[r2SCAN+rVV10] monoclinic P21/c HfO₂, epitaxially strained to the (001) plane of the polar phase at +1% biaxial strain, in its own lowest-energy orientation: effective coordination number of Hf = 6.8, mean bond length of Hf = 2.134 Å, effective coordination number of O = 3.5, mean bond length of O = 2.135 Å
[DFT (LDA)] defect-pyrochlore BaZrO3, stress-free (remark: not checked against measurements; the defect-pyrochlore cell's phonons weren't tested): energy relative to the perovskite phase = 1485.8 meV per formula unit
[scalar-relativistic r2SCAN] pair of neutral Co and Se atoms in vacuum, ΔE = E_pair − ΣE_atom, lowest electronic state identified (remark: not checked against measurements; r2SCAN's free Co atom has a configuration that isn't the lowest in CCSD(T)): interaction energy (1.5 Å apart) = 5.462 eV, interaction energy (1.6 Å apart) = 1.520 eV, interaction energy (1.8 Å apart) = -2.380 eV, interaction energy (2 Å apart) = -3.522 eV
[r2SCAN+rVV10//rev-vdW-DF2] dissociation of adsorbed SiH₃SiH₂SiH₂ into adsorbed SiH₃SiH₂ and SiH₂ on the Si-terminated C54 TiSi₂(111) surface (remark: the same calculation in rev-vdW-DF2 missed its lab check): activation barrier from the adsorbed reactant = 0.62 eV
[LAK on r2SCAN geometries] amorphous In-Ga-Zn-O (In:Ga:Zn = 4:1:1), O atom (bonded to 4 In; 3.93 Å from the defect) at interstitial H (charge -1; as H on metal; nearest metals In at 1.9 Å, In at 2.1 Å, In at 2.9 Å, In at 3.0 Å and Zn at 3.4 Å) (remark: such values missed their lab check; a learned potential made the glass; usually not the lowest form at this charge): quadrupole coupling C_Q of ¹⁷O = -2.57 MHz
[ωB97X-D3(BJ)] gas-phase reaction between SiH₃N(CH₃)₂ and atomic Cl yielding SiH₂N(CH₃)₂ and HCl by abstraction: Si-H distance (reacting bond in the first reactant) = 1.49 Å, Si-H Mayer bond order (reacting bond in the first reactant) = 0.95, Hirshfeld charge on the Si in the first reactant = 0.34 e
[RPBE//r2SCAN+rVV10] In-adatom-stabilized clean InN(0001)-(2×2) surface, neutral Mg atom on In's site, cell cross-section 1.30 nm² parallel to the surface (remark: r2SCAN+rVV10 missed its lab check; its electronic state is in doubt; the polar slab has an unscreened field): segregation energy from the fifth atomic layer to an adatom's place (negative if favourable) = 1.41 eV, segregation energy from the fifth atomic layer to the top atomic layer (a threefold site) (negative if favourable) = -0.48 eV, segregation energy from the fifth atomic layer to the third atomic layer (negative if favourable) = -0.23 eV
[HSE06-D3//r2SCAN+rVV10] acetone adsorbed on a free monolayer of MoS2, molecular adsorption, coverage 0.72 nm⁻² (remark: not checked against measurements): adsorption energy (negative if bound) = -0.44 eV
[rev-vdW-DF2] cyclo[C(CH₂CH₃)CH₂CH₂CH₂CH₂] adsorbate on Ni-terminated Ni₂Si(100) in the δ phase (setting with b < a < c): shortest bond from adsorbate C to surface Ni = 2.01 Å, shortest bond from adsorbate H to surface Ni = 1.69 Å, longest C-C bond length within the adsorbate = 1.54 Å, C-H bond length within the adsorbate = 1.23 Å
[ωB97M-V//ωB97X-D3(BJ)] unimolecular decomposition of the free AlHCl₂ cation to Cl + AlHCl⁺ (remark: not checked against measurements): dissociation energy at 0 K = 1.30 eV
[harmonic transition-state theory on RPBE//rev-vdW-DF2] reaction Ni(CH3N(CH3)CHCH(CH3)O)(dmap)* → Ni(dmap)* + CH3N(CH3)CHCH(CH3)O* on Si-terminated NiSi2(111), dmap: 1-dimethylamino-2-propoxide (remark: an earlier saddle may be higher): log10 of the forward rate constant in s⁻¹ (200 °C) = 13.0, log10 of the forward rate constant in s⁻¹ (300 °C) = 13.1, log10 of the forward rate constant in s⁻¹ (400 °C) = 13.1, log10 of the backward rate constant in s⁻¹ (300 °C, per site at unit coverages) = -2.8
[ωB97X-D3(BJ)] gaseous MnCl(CO), name: carbonylchloromanganese: Mn-Cl distance = 2.195 Å, Mn-C distance = 1.925 Å, C-Mn-Cl angle = 180 degrees